Simulation summary

When MoRe2B [Cmcm] is calculated with PBEsol, the formation energy per atom is -0.3 eV atom⁻¹.
When Ni3CoO6 [No. 7] is calculated with r2SCAN, the formation energy per atom is -1.1 eV atom⁻¹.
We ran r2SCAN+rVV10 on KLi2AgP2O7 [No. 4] and found that its formation energy per atom is -2.3 eV atom⁻¹.
We ran r2SCAN+rVV10 on Cd2AlAsCl4 [No. 88] and found that its formation energy per atom is -1.2 eV atom⁻¹.
We ran rev-vdW-DF2 on IrTe2 [No. 164] and found that its formation energy per atom is -0.2 eV atom⁻¹.
When Li3N [No. 176] is calculated with HSE06, the formation energy per atom is -0.3 eV atom⁻¹. As measured, Li3N (P6/mmm) has a formation enthalpy of -0.425 eV/atom.
When Tl2Ag5In5(SO4)12 [No. 10] is calculated with HSE06, the formation energy per atom is -1.3 eV atom⁻¹.
We ran r2SCAN on Ca2C3 [No. 12] and found that its formation energy per atom is -0.3 eV atom⁻¹.